a missing Mo atom near the interface between an amorphous HfO2 overlayer and monolayer MoS2 (3.1 Å into the monolayer MoS2 from interface 2, at a site bonded to 6 S) was studied in TASK (remark: one site in one model; the carrier is trapped on other atoms nearby; not converged with the cell's size; the same calculation in HSE06 missed its lab check), where its effective U for charge state 0 equals 0.30 eV, its effective U for charge state -1 equals 0.57 eV and its effective U for charge state -2 equals 0.75 eV.
Within PBEsol ΔSCF on r²SCAN+rVV10 geometries, an O atom (bonded to C and Al, and to Si of the surface) of intact adsorbed AlMe2(OiPr) on clean NiSi(010) (Pnma setting, b the shortest axis) (coverage 0.44 per nm²) (remark: its lab check passed, but had no case like this; the thin slab distorts; the surface is metastable, as it has a lower form; at best metastable, as a reacted form is lower) is found to have a binding energy of the O 1s photoemission line (zero at the Fermi level, calibrated using one measured line) of 532.67 eV.
gaseous SiCl3(NEtMe) (name: trichloro(ethylmethylamino)silane) was studied in G0W0@ωB97X-D3(BJ)//ωB97X-D3(BJ), where its ionization energy of occupied level 13, counted from the highest, degenerate levels grouped equals 16.5 eV and its ionization energy of occupied level 14, counted from the highest, degenerate levels grouped equals 17.8 eV.
Within HSE06 + transition-state theory with a kT/h prefactor, a regular arsenic-arsenic bond near the interface of Al2O3 with the arsenic-terminated (001) face of GaAs (1.0 Å into the GaAs from interface 1, the upper As-terminated (001) face of GaAs against Al2O3, total charge 0, reaction: As-As + NH3 → As-NH2 + H-As) (remark: one path at one site in one model; not checked against measurements) is found to have a log10(k_forward [s⁻¹]), ZPE included, at 125 °C of -12.7 and a log10(k_forward [s⁻¹]), ZPE included, at 400 °C of -2.0.
Within r²SCAN on HSE06 geometries, Ag replacing Si in 4H-SiC (P6_3mc, No. 186) (4H polytype, charge -2, spin 1/2, on the hexagonal site of Si, about C1 symmetry, nucleus: Si with 4 C at 1.84 to 1.90 Å, 1.84 Å from the atom with the most spin) (remark: rough, as it's sensitive to the k-mesh; the isotropic part lacks core polarization) is found to have a ²⁹Si Fermi contact term of 20.5 MHz and a b(²⁹Si) (A∥ = a + 2b) of -0.66 MHz.
C2H4 adsorbed on Al/Cu-terminated θ-CuAl2 (101) slab was studied in r²SCAN+rVV10//rev-vdW-DF2 (remark: the same calculation in rev-vdW-DF2 missed its lab check), where its adsorption energy E_ads (negative = bound) equals -0.61 eV and its formation energy relative to CH4(g) and H2(g) equals 2.01 eV.
Within HSE06-D3(BJ) on r²SCAN+rVV10 geometries, one P atom on free-standing monolayer h-BN with a four-atom hole (one N and its three neighbours) whose 6 rim atoms are replaced by O (at the transition state for passing through) is found to have a total magnetic moment of 3 Bohr magnetons and a calculated Γ-point band gap (68-atom sheet supercell) of 2.07 eV.
P-covered Ni2Al3(10-11) surface with Al termination (atomic P adlayer) (1.21 nm² cell) was studied in rev-vdW-DF2, where its φ (coverage 0.8 nm⁻²) equals 4.08 eV, its average QTAIM (Bader) charge per adsorbate at 0.8 nm⁻² equals -2.04 e, its φ (coverage 2.5 nm⁻²) equals 4.51 eV, its average QTAIM (Bader) charge per adsorbate at 2.5 nm⁻² equals -2.02 e, its φ (coverage 4.1 nm⁻²) equals 4.90 eV and its average QTAIM (Bader) charge per adsorbate at 4.1 nm⁻² equals -1.99 e.
Within PBEsol on HSE06 geometries, interstitial H (charge +1; 0.1 Å into the amorphous SiO2 from the interface; nearest its centre are H at 0.0 Å, N at 1.0 Å and Si at 2.3 Å) in a stack of (11-20) 4H-SiC with a nitrided SiO2 dielectric (remark: atoms' shifts narrowly missed their lab check; one small model of the interface) is found to have an initial-state contribution to the defect-induced O 1s binding-energy shift ΔE_B of an individual atom 2.9 Å from the defect center (algebraically lower of 2 distinct shifts at that distance) of 0.49 eV, an initial-state O 1s core-level shift (CLS) in binding energy due to the defect for a single atom at 2.9 Å from its centre (higher in value of 2 inequivalent sites there) of 0.68 eV, an initial-state Si 2p BE with the defect minus that without it, for one atom 3.0 Å from the defect center of 0.58 eV, an initial-state O 1s BE with the defect minus that without it, for one atom 3.0 Å from the defect center of 0.47 eV, an initial-state Si 2p BE with the defect minus that without it, for one atom 3.2 Å from the defect center of 0.54 eV and an initial-state N 1s BE with the defect minus that without it, for one atom 3.2 Å from the defect center of 0.58 eV.
Within LDA, o-HfO2 (Pca2_1) anion-doped with Se on 3.12% of the anion sublattice (stress-free, Hf32O62Se2 cell, single domain, axis 1 the long one and 3 along the polarization as counted from fluorite) (remark: not checked against measurements) is found to have an elastic tensor component C44 of 57 GPa, an elastic tensor component C55 of 95 GPa and an elastic tensor component C66 of 136 GPa.
Within r²SCAN, Ce on Hf's site in HfZrO4 (Cmmm) (remark: this charge state isn't settled) is found to have a r_min(Ce–O), charge state q = +1 of 2.18 Å and an off-center distance of the Ce dopant, charge state +1 of 0.10 Å.
An ordered monolayer of the phosphonic acid C7H9O3P (R-PO(OH)2 → RPO3H* + ½ H2, R = benzyl) on clean Pt(111) (3.75 molecules per nm², 1 per cell) was studied in rev-vdW-DF2 (remark: not checked against measurements), where its work function of the unfunctionalized surface equals 5.99 eV.
Within GGA-PBEsol, Ag diffusion along the Σ17 (410)[001] symmetric tilt grain boundary in fcc Cu (remark: the same calculation in r2SCAN missed its lab check) is found to have an activation energy for diffusion along [1-40] (including any defect formation energy) of 2.18 eV.
adsorbed SiH2I2 on Si(111):Cl with every surface Si site bearing one Cl (coverage 0.87 per nm², intact) was studied in rev-vdW-DF2//r²SCAN+rVV10 (remark: not checked against measurements), where its adsorption energy (negative if bound) equals -0.31 eV.
the gas-phase dissociation Ti(tBu)(OMe)3 → Ti(tBu)(OMe)2 + OCH3 was studied in PBE0-D3(BJ)//ωB97X-D3(BJ) (remark: not checked against measurements), where its bond dissociation energy (BDE) at 0 K equals 4.29 eV.
The reaction Ga-O-H* + SiH3(NiPr2) → Ga-O-SiH3* + HNiPr2 (next cycle's ligand exchange; following O-H* + GaMe3 → O-GaMe2* + CH4 and then O-GaMe2* + H2O → O-GaMe(OH)* + CH4 and then O-GaMe(OH)* + H2O → O-Ga(OH)2* + CH4; the grafted Ga is bonded to one O and one OH of the surface) on SiO2(101) (α-cristobalite, 4.9 single silanols/nm²) (1.63 nm² cell) was studied in transition-state theory on rev-vdW-DF2//r²SCAN+rVV10 (remark: r2SCAN+rVV10 missed its lab check on barriers; a barrierless path may exist; the reference surface relaxed to a lower form; the starting fragment isn't quite the equation's), where its log10 of the rate constant of crossing the barrier from an intermediate in s⁻¹, 100 °C equals 1.8, its log10 of the rate constant of crossing the barrier from an intermediate in s⁻¹, 200 °C equals 3.9, its log10 of the rate constant of crossing the barrier from an intermediate in s⁻¹, 300 °C equals 5.3 and its log10 of the rate constant of crossing the barrier from an intermediate in s⁻¹, 400 °C equals 6.3.
Within G0W0@ωB97X-D3(BJ)//ωB97X-D3(BJ), gaseous AsCl2(hmds) (name: (bis(trimethylsilyl)amino)dichloroarsine) is found to have an ionization energy of occupied level 1, counted from the highest, degenerate levels grouped of 9.6 eV, an ionization energy of occupied level 2, counted from the highest, degenerate levels grouped of 9.8 eV, an ionization energy of occupied level 3, counted from the highest, degenerate levels grouped of 11.0 eV, an ionization energy of occupied level 4, counted from the highest, degenerate levels grouped of 11.0 eV, an ionization energy of occupied level 5, counted from the highest, degenerate levels grouped of 11.1 eV and an ionization energy of occupied level 6, counted from the highest, degenerate levels grouped of 11.5 eV.
Within r²SCAN, an O atom (bonded to 1 In and 2 Ga; 3.24 Å from the defect) at an O vacancy holding one H (charge -1; as H on metal; the missing O was bonded to 2 In and 2 Ga; nearest metals In at 1.9 Å, Ga at 2.1 Å, In at 2.2 Å, Ga at 2.3 Å and Ga at 3.4 Å) in non-crystalline In-Ga oxide of metal composition In:Ga = 2:1 (remark: such values missed their lab check; a learned potential made the glass; it may ionize in a larger cell; metals trap two of the electrons, and in HSE06 such forms are almost never as stable as charge +1; includes a lasting rearrangement of the glass) is found to have a ¹⁷O quadrupole coupling constant (C_Q) of 4.77 MHz and an EFG asymmetry parameter η of 0.47.
substitutional Sb on the Ti site in amorphous TiB2 (mean over sites) was studied in RPBE on r²SCAN geometries (remark: not checked against measurements; a learned potential made the glass), where its substitutional energy with respect to bulk antimony and bulk titanium equals 4.81 eV.
Within LDA + Kubo-Greenwood on PBEsol geometries, randomly distributed substitutional Pd on Ir sites in Ir (Fm-3m, No. 225) (2.9 per 100 lattice sites, atoms at rest, averaged over directions) (remark: spin-orbit coupling, which is left out, would probably raise it) is found to have an electrical resistivity in the T → 0 limit of 3.9 μΩ·cm and a residual resistivity per unit defect concentration of 1.4 μΩ cm per % of sites.
Within rev-vdW-DF2, adsorbed AlH2(acac) on NiAl(100) with Al termination (acac: acetylacetonate) (remark: this method missed its lab check; a bond is so stretched that an adsorbate may be little more than its pieces) is found to have an adsorption energy E_ads (negative = bound) of -3.68 eV and a formation energy (reference phases: Al(s), CH4(g), H2O(g), H2(g)) of 0.56 eV.
Within r²SCAN+rVV10, the reaction Si-H + CH3OH → Si-OCH3 + H2 of one molecule with one Si-H bond in hydrogenated amorphous silicon, with 10% H (modelled as H12Si108) (at one 1.5 Å bond picked as typical, with the attacked Si bonded to H at 1.50, Si at 2.38, Si at 2.39 and Si at 2.41 Å, and the leaving H to 1 Si, in the product) (remark: a learned potential made the glass) is found to have a Si–O distance (attacked atom to the molecule's O) of 1.69 Å.
Ni replacing Zn in sphalerite (ZnS) was studied in r²SCAN, where its no. of unpaired e⁻ (charge +1) equals 3, its no. of unpaired e⁻ (charge 0) equals 2, its no. of unpaired e⁻ (charge -1) equals 1, its Ni local moment for q = +1 (PAW sphere) equals 1.54 Bohr magnetons, its Ni local moment for q = 0 (PAW sphere) equals 1.46 Bohr magnetons and its Ni local moment for q = -1 (PAW sphere) equals 0.89 Bohr magnetons.
Within PBEsol on HSE06 geometries, interstitial Au in wurtzite GaN (P63mc) (charge +2, spin 1/2, about Cs symmetry, nucleus: Ga with 4 N at 1.90 to 2.01 Å and 1 Ga at 2.73 Å, 5.69 Å from the atom with the most spin) (remark: the isotropic part lacks core polarization) is found to have a ⁶⁹Ga isotropic hyperfine coupling of -4.87 MHz and an anisotropic part (A∥ − a_iso)/2 of the ⁶⁹Ga hyperfine interaction of -0.32 MHz.